DFT results

Compound	Symmetry	System	Theory	Remark	Result
Ba2Bi	I4/mmm	r2SCAN structure	r2SCAN + Boltzmann transport with a constant relaxation time	this method missed its lab check on Hall coefficients for a constant mean free path; without dispersion, so weakly bound layers or chains may lie too far apart; the mean Hall coefficient's sign depends on the scattering that is assumed; so anisotropic that a polycrystal's value can lie far from the mean	ordinary RH at 295 K (H ∥ a, low-field limit, negative if electron-like) 21.6 ×10⁻¹⁰ m³/C; low-field ordinary Hall coeff. (295 K, B ∥ c, n-type negative) -4.67 ×10⁻¹⁰ m³/C; low-field ordinary Hall constant at 295 K, averaged over field directions (positive if hole-like) 12.9 ×10⁻¹⁰ m³/C
Li2PdGa	F-43m, No. 216	r2SCAN structure	HSE06 + Boltzmann transport with a constant relaxation time	the same calculation in r2SCAN missed its lab check on Hall coefficients for a constant mean free path; the mean Hall coefficient's sign depends on the scattering that is assumed	low-field Hall coefficient R0 at T = 295 K 0.508 ×10⁻¹⁰ m³/C
MgNi6Ge6	P6/mmm	r2SCAN structure	PBEsol + Boltzmann transport with a constant relaxation time	the same calculation in r2SCAN missed its lab check on Hall coefficients for a constant mean free path; so anisotropic that a polycrystal's value can lie far from the mean	ordinary RH at 295 K (H ∥ a, low-field limit, negative if electron-like) -3.17 ×10⁻¹⁰ m³/C; low-field ordinary Hall coeff. (295 K, B ∥ c, n-type negative) -5.29 ×10⁻¹⁰ m³/C; low-field ordinary Hall constant at 295 K, averaged over field directions (positive if hole-like) -3.87 ×10⁻¹⁰ m³/C
B2 ScCd	Pm-3m	r2SCAN structure	PBEsol + Boltzmann transport with a constant relaxation time	the same calculation in r2SCAN missed its lab check on Hall coefficients for a constant mean free path	low-field Hall coefficient R0 at T = 295 K 1.50 ×10⁻¹⁰ m³/C
CaNi12B6	R-3m, No. 166	r2SCAN structure	HSE06 + Boltzmann transport with a constant relaxation time	the same calculation in r2SCAN missed its lab check on Hall coefficients for a constant mean free path	ordinary RH at 295 K (H ∥ a, low-field limit, negative if electron-like) 0.104 ×10⁻¹⁰ m³/C; low-field ordinary Hall coeff. (295 K, B ∥ c, n-type negative) 0.300 ×10⁻¹⁰ m³/C; low-field ordinary Hall constant at 295 K, averaged over field directions (positive if hole-like) 0.170 ×10⁻¹⁰ m³/C
Ta5Ge3B	P63/mcm, No. 193	r2SCAN structure	LAK + Boltzmann transport with a constant mean free path	the same calculation in r2SCAN missed its lab check; a component's sign depends on the scattering that is assumed	ordinary RH at 295 K (H ∥ a, low-field limit, negative if electron-like) -2.17 ×10⁻¹⁰ m³/C; low-field ordinary Hall coeff. (295 K, B ∥ c, n-type negative) 2.25 ×10⁻¹⁰ m³/C; low-field ordinary Hall constant at 295 K, averaged over field directions (positive if hole-like) -0.695 ×10⁻¹⁰ m³/C
Cr3Si-type Mo3Pt	-	r2SCAN structure	r2SCAN+SOC + Boltzmann transport with a constant relaxation time	the same calculation in r2SCAN missed its lab check on Hall coefficients for a constant mean free path; the lattice has imaginary phonons at 295 K in one or more functionals	low-field Hall coefficient R0 at T = 295 K -1.36 ×10⁻¹⁰ m³/C
YAgSb2	P4/nmm, No. 129	r2SCAN structure	r2SCAN + Boltzmann transport with a constant mean free path	this method missed its lab check; a component's sign depends on the scattering that is assumed; may not be converged; the bands' parts of the mean Hall coefficient nearly cancel, so unequal scattering could change even its sign; so anisotropic that a polycrystal's value can lie far from the mean	ordinary RH at 295 K (H ∥ a, low-field limit, negative if electron-like) -3.92 ×10⁻¹⁰ m³/C; low-field ordinary Hall coeff. (295 K, B ∥ c, n-type negative) 1.14 ×10⁻¹⁰ m³/C; low-field ordinary Hall constant at 295 K, averaged over field directions (positive if hole-like) -2.23 ×10⁻¹⁰ m³/C
La2PBr2	P-3m1	r2SCAN structure	PBEsol + Boltzmann transport with a constant relaxation time	the same calculation in r2SCAN missed its lab check on Hall coefficients for a constant mean free path; without dispersion, so weakly bound layers or chains may lie too far apart; so anisotropic that a polycrystal's value can lie far from the mean; numerically unsure, as it hardly conducts in one direction	ordinary RH at 295 K (H ∥ a, low-field limit, negative if electron-like) -8.22 ×10⁻¹⁰ m³/C; low-field ordinary Hall coeff. (295 K, B ∥ c, n-type negative) -7.66 ×10⁻¹⁰ m³/C; low-field ordinary Hall constant at 295 K, averaged over field directions (positive if hole-like) -8.03 ×10⁻¹⁰ m³/C
CaAuGa	Pnma	r2SCAN structure, axes b < a < c	r2SCAN + Boltzmann transport with a constant mean free path	this method missed its lab check; the mean Hall coefficient's sign depends on the scattering that is assumed; the bands' parts of the mean Hall coefficient nearly cancel, so unequal scattering could change even its sign	ordinary RH at 295 K (H ∥ a, low-field limit, negative if electron-like) 0.400 ×10⁻¹⁰ m³/C; ordinary Hall coefficient R0 at 295 K in a weak field parallel to b (negative for electron-like carriers) -3.79 ×10⁻¹⁰ m³/C; low-field ordinary Hall coeff. (295 K, B ∥ c, n-type negative) -3.81 ×10⁻¹⁰ m³/C; low-field ordinary Hall constant at 295 K, averaged over field directions (positive if hole-like) -2.40 ×10⁻¹⁰ m³/C
Li2RhGa	F-43m	r2SCAN structure	LAK + Boltzmann transport with a constant mean free path	the same calculation in r2SCAN missed its lab check; the mean Hall coefficient's sign depends on the scattering that is assumed	low-field Hall coefficient R0 at T = 295 K -0.265 ×10⁻¹⁰ m³/C
filled Re3B-type V3PN	-	r2SCAN structure, axes a < c < b	LAK + Boltzmann transport with a constant mean free path	the same calculation in r2SCAN missed its lab check	ordinary RH at 295 K (H ∥ a, low-field limit, negative if electron-like) -0.413 ×10⁻¹⁰ m³/C; ordinary Hall coefficient R0 at 295 K in a weak field parallel to b (negative for electron-like carriers) -2.18 ×10⁻¹⁰ m³/C; low-field ordinary Hall coeff. (295 K, B ∥ c, n-type negative) -3.10 ×10⁻¹⁰ m³/C; low-field ordinary Hall constant at 295 K, averaged over field directions (positive if hole-like) -1.90 ×10⁻¹⁰ m³/C
YPdGa	Pnma, No. 62	r2SCAN structure, axes b < a < c	LAK + Boltzmann transport with a constant relaxation time	the same calculation in r2SCAN missed its lab check on Hall coefficients for a constant mean free path	ordinary RH at 295 K (H ∥ a, low-field limit, negative if electron-like) -1.10 ×10⁻¹⁰ m³/C; ordinary Hall coefficient R0 at 295 K in a weak field parallel to b (negative for electron-like carriers) -4.37 ×10⁻¹⁰ m³/C; low-field ordinary Hall coeff. (295 K, B ∥ c, n-type negative) -0.563 ×10⁻¹⁰ m³/C; low-field ordinary Hall constant at 295 K, averaged over field directions (positive if hole-like) -2.01 ×10⁻¹⁰ m³/C
B2 CaHg	-	-	PBEsol + Boltzmann transport with electron-phonon scattering	the same calculation in r2SCAN missed its lab check on Hall coefficients for a constant mean free path	low-field Hall coefficient R0 at T = 295 K 0.243 ×10⁻¹⁰ m³/C; Hall mobility limited by electron-phonon scattering at T = 295 K 2.2 cm²/(V s)
IrSb	P63/mmc	r2SCAN structure	LAK + Boltzmann transport with a constant mean free path	the same calculation in r2SCAN missed its lab check; the lattice has imaginary phonons at 295 K in one or more functionals; a component's sign depends on the scattering that is assumed	ordinary RH at 295 K (H ∥ a, low-field limit, negative if electron-like) -0.256 ×10⁻¹⁰ m³/C; low-field ordinary Hall coeff. (295 K, B ∥ c, n-type negative) 1.10 ×10⁻¹⁰ m³/C; low-field ordinary Hall constant at 295 K, averaged over field directions (positive if hole-like) 0.197 ×10⁻¹⁰ m³/C
WCoP	Pnma, No. 62	r2SCAN structure, axes b < a < c	LAK + Boltzmann transport with a constant relaxation time	the same calculation in r2SCAN missed its lab check on Hall coefficients for a constant mean free path; the mean Hall coefficient's sign depends on the scattering that is assumed; so anisotropic that a polycrystal's value can lie far from the mean	ordinary RH at 295 K (H ∥ a, low-field limit, negative if electron-like) 4.83 ×10⁻¹⁰ m³/C; ordinary Hall coefficient R0 at 295 K in a weak field parallel to b (negative for electron-like carriers) -2.95 ×10⁻¹⁰ m³/C; low-field ordinary Hall coeff. (295 K, B ∥ c, n-type negative) 3.19 ×10⁻¹⁰ m³/C; low-field ordinary Hall constant at 295 K, averaged over field directions (positive if hole-like) 1.69 ×10⁻¹⁰ m³/C
NiAs-type rhodium monotelluride	-	-	RPBE + Boltzmann transport with electron-phonon scattering	the same calculation in r2SCAN missed its lab check on Hall coefficients for a constant mean free path	ordinary RH at 295 K (H ∥ a, low-field limit, negative if electron-like) 0.403 ×10⁻¹⁰ m³/C; low-field ordinary Hall coeff. (295 K, B ∥ c, n-type negative) -0.953 ×10⁻¹⁰ m³/C; low-field ordinary Hall constant at 295 K, averaged over field directions (positive if hole-like) -0.049 ×10⁻¹⁰ m³/C
BaAl2Si2	Cmcm	r2SCAN structure, axes a < c < b	r2SCAN + Boltzmann transport with a constant relaxation time	this method missed its lab check on Hall coefficients for a constant mean free path	ordinary RH at 295 K (H ∥ a, low-field limit, negative if electron-like) 11.0 ×10⁻¹⁰ m³/C; ordinary Hall coefficient R0 at 295 K in a weak field parallel to b (negative for electron-like carriers) -22.0 ×10⁻¹⁰ m³/C; low-field ordinary Hall coeff. (295 K, B ∥ c, n-type negative) -0.898 ×10⁻¹⁰ m³/C; low-field ordinary Hall constant at 295 K, averaged over field directions (positive if hole-like) -3.99 ×10⁻¹⁰ m³/C
HfOs2	P63/mmc, No. 194	r2SCAN structure	LAK + Boltzmann transport with a constant relaxation time	the same calculation in r2SCAN missed its lab check on Hall coefficients for a constant mean free path	ordinary RH at 295 K (H ∥ a, low-field limit, negative if electron-like) 2.85 ×10⁻¹⁰ m³/C; low-field ordinary Hall coeff. (295 K, B ∥ c, n-type negative) -8.05 ×10⁻¹⁰ m³/C; low-field ordinary Hall constant at 295 K, averaged over field directions (positive if hole-like) -0.785 ×10⁻¹⁰ m³/C
BaCu2P4	Fddd, No. 70	r2SCAN structure, axes a < b < c	r2SCAN+SOC + Boltzmann transport with a constant mean free path	the same calculation in r2SCAN missed its lab check	ordinary RH at 295 K (H ∥ a, low-field limit, negative if electron-like) -7.82 ×10⁻¹⁰ m³/C; ordinary Hall coefficient R0 at 295 K in a weak field parallel to b (negative for electron-like carriers) 6.98 ×10⁻¹⁰ m³/C; low-field ordinary Hall coeff. (295 K, B ∥ c, n-type negative) 5.52 ×10⁻¹⁰ m³/C; low-field ordinary Hall constant at 295 K, averaged over field directions (positive if hole-like) 1.56 ×10⁻¹⁰ m³/C
rhombohedral silver antimony telluride	-	r2SCAN structure	PBEsol + Boltzmann transport with a constant mean free path	the same calculation in r2SCAN missed its lab check; without dispersion, so weakly bound layers or chains may lie too far apart; the lattice has imaginary phonons at 295 K in one or more functionals; the mean Hall coefficient's sign depends on the scattering that is assumed	ordinary RH at 295 K (H ∥ a, low-field limit, negative if electron-like) 7.06 ×10⁻¹⁰ m³/C; low-field ordinary Hall coeff. (295 K, B ∥ c, n-type negative) 9.39 ×10⁻¹⁰ m³/C; low-field ordinary Hall constant at 295 K, averaged over field directions (positive if hole-like) 7.84 ×10⁻¹⁰ m³/C
Nb4B3C2	Cmcm, No. 63	r2SCAN structure, axes c < a < b	HSE06 + Boltzmann transport with a constant mean free path	the same calculation in r2SCAN missed its lab check; so anisotropic that a polycrystal's value can lie far from the mean	ordinary RH at 295 K (H ∥ a, low-field limit, negative if electron-like) -5.75 ×10⁻¹⁰ m³/C; ordinary Hall coefficient R0 at 295 K in a weak field parallel to b (negative for electron-like carriers) -5.76 ×10⁻¹⁰ m³/C; low-field ordinary Hall coeff. (295 K, B ∥ c, n-type negative) -4.35 ×10⁻¹⁰ m³/C; low-field ordinary Hall constant at 295 K, averaged over field directions (positive if hole-like) -5.29 ×10⁻¹⁰ m³/C
fluorite-type PtSn2	Fm-3m, No. 225	-	RPBE + Boltzmann transport with electron-phonon scattering	the same calculation in r2SCAN missed its lab check on Hall coefficients for a constant mean free path	low-field Hall coefficient R0 at T = 295 K 1.99 ×10⁻¹⁰ m³/C; Hall mobility limited by electron-phonon scattering at T = 295 K 16 cm²/(V s)
lutetium tetraboride (LuB4)	P4/mbm, No. 127	r2SCAN structure	LAK + Boltzmann transport with a constant relaxation time	the same calculation in r2SCAN missed its lab check on Hall coefficients for a constant mean free path; so anisotropic that a polycrystal's value can lie far from the mean	ordinary RH at 295 K (H ∥ a, low-field limit, negative if electron-like) -3.37 ×10⁻¹⁰ m³/C; low-field ordinary Hall coeff. (295 K, B ∥ c, n-type negative) -13.0 ×10⁻¹⁰ m³/C; low-field ordinary Hall constant at 295 K, averaged over field directions (positive if hole-like) -6.57 ×10⁻¹⁰ m³/C